{"compound": "TiTaW6", "space_group": "P4/mmm, No. 123", "system": "vanadium substitutional on Ta, substituted fraction x = 1/4", "method": "HISS", "density of states within about 0.4 eV of the Fermi energy [states/eV per atom]": 0.513}
{"compound": "Sc5FeZn4(110) surface", "space_group": "P4/mmm, No. 123", "system": "6.8 Å slab", "method": "PBEsol", "surface formation energy [J/m²]": 1.54}
{"compound": "CaCoSb2", "space_group": "P4/nmm, No. 129", "method": "PET-OMat-S (machine-learned potential)", "bulk modulus B0 [GPa]": 51}
{"compound": "Al2SnI2Br4", "space_group": "P1, No. 1", "method": "HSE06+D3", "energy of mixing ΔE_mix (reference states: Al2SnI6 and Al2SnBr6, both in space group R3) [meV per atom]": -0.139}
{"compound": "MnFe3Ni2", "space_group": "P4mm, No. 99", "system": "Pt substitutional on Ni (next to 6 Fe, 4 Mn and 4 Ni), Pt doping level: 12.5%", "method": "PBEsol", "density of states within about 0.4 eV of the Fermi energy [states/eV per atom]": 1.191, "spin polarisation near the Fermi level [%]": -33.76, "M_tot per cell [μB]": 49.69, "maximum site-projected spin moment [μB]": 3.065}
{"compound": "Mo12Ir2PtAl", "space_group": "Pmm2, No. 25", "system": "neutral vacancy on the Mo sublattice (next to 2 Ir, 10 Mo and 2 Pt), 32 atoms per supercell", "method": "HSE06", "density of states within about 0.4 eV of the Fermi energy [states/eV per atom]": 0.646}
{"compound": "CuMoO4-III", "space_group": "P-1", "system": "H substituting for O (next to 1 Mo), 1 in 16", "method": "r2SCAN", "remark": "not the ground state", "substitutional energy [eV]": 2.64}
{"compound": "Fe3Ga2(10-11) surface", "space_group": "R-3m, No. 166", "system": "16.7 Å slab", "method": "r2SCAN", "⟨dNN⟩ [Å]": 2.467, "slab thickness between the outermost nuclei [Å]": 16.45, "minimum interatomic distance [Å]": 2.383}
{"compound": "BaRu2O6(11-20) surface", "space_group": "P-31m, No. 162", "system": "5.3 Å slab", "method": "PBEsol", "E_vac − E_VBM [eV]": 5.05}
{"compound": "Y3Rh2Au3", "space_group": "P-62m", "system": "(10-10) surface, 12.3 Å film", "method": "HISS", "computed E_gap [eV]": 0.00}
{"compound": "Ba3AlInO6", "space_group": "Cmcm", "method": "MACE-MPA-0 (machine-learned potential)", "bulk modulus B0 [GPa]": 95}
{"compound": "Ta4WTe10", "space_group": "Cm", "system": "Br substituting for Te (site 5 of 10), 1 in 30", "method": "optB88-vdW", "density of states within about 0.4 eV of the Fermi energy [states/eV per atom]": 0.593}
{"compound": "HfNiSi(10-11) surface", "space_group": "R-3m, No. 166", "system": "7.0 Å slab", "method": "PBEsol", "electron work function [eV]": 4.15}
{"compound": "NaH3ZnO3", "space_group": "P42bc, No. 106", "method": "PET-OMAD-S (machine-learned potential)", "volume per atom [Å³ per atom]": 9.5}
{"compound": "BaSrSnGe", "space_group": "C2, No. 5", "method": "r2SCAN", "length of lattice vector a [Å]": 5.092, "b-axis lattice constant [Å]": 12.21, "c-axis lattice parameter [Å]": 4.421, "volumetric mass density [g cm⁻³]": 5.031, "⟨dNN⟩ [Å]": 3.136, "mean Sn–neighbor distance (2 nearest neighbors) [Å]": 2.810}
{"compound": "Zr8Al4CN3", "space_group": "P-3m1, No. 164", "system": "F substitutional on N (site 2 of 2), substituted fraction x = 1/9", "method": "SG4", "remark": "doubtful: it includes the strain energy of another functional's geometry", "substitutional energy [eV]": 1.38}
{"compound": "MgCd2Se3", "space_group": "Cc, No. 9", "method": "r2SCAN", "effective mass of electrons [m_e]": 0.15}
{"compound": "VW4Sn", "space_group": "Amm2", "method": "PET-MAD-S 1.6 (machine-learned potential)", "volume per atom [Å³ per atom]": 16.1}
{"compound": "Ti6Ru7Al16", "space_group": "Fm-3m, No. 225", "system": "neutral vacancy on the Ru sublattice (site 2 of 2), 29 atoms per supercell", "method": "WC", "density of states within about 0.4 eV of the Fermi energy [states/eV per atom]": 0.716}
{"compound": "Ag5Al2", "space_group": "I4/mmm, No. 139", "method": "PBEsol", "remark": "without LO-TO splitting", "highest optical phonon frequency at Γ [1/cm]": 247}
{"compound": "Pd3Pt5Si2Ge6", "space_group": "Pm, No. 6", "system": "neutral vacancy on the Pt sublattice (next to 4 Ge, 2 Pd, 2 Pt and 2 Si), 32-atom simulation cell, with respect to the elemental phases", "method": "HSE06", "remark": "doubtful: it includes the strain energy of another functional's geometry", "defect formation enthalpy ΔHf [eV]": 1.75}
{"compound": "CdZn7O8", "space_group": "P3m1, No. 156", "system": "neutral vacancy on the Zn sublattice (site 6 of 7), 64-atom simulation cell, with respect to the elemental phases", "method": "PBEsol", "defect formation enthalpy ΔHf [eV]": 5.43}
{"compound": "Au3Ag2Bi3", "space_group": "P63/mcm, No. 193", "system": "Zn substitutional on Ag, substituted fraction x = 1/8", "method": "r2SCAN", "density of states within about 0.4 eV of the Fermi energy [states/eV per atom]": 0.364}
{"compound": "Y4RuCu2Zn", "space_group": "R-3m, No. 166", "method": "MACE-MPA-0 (machine-learned potential)", "E_form [eV per atom]": -0.32}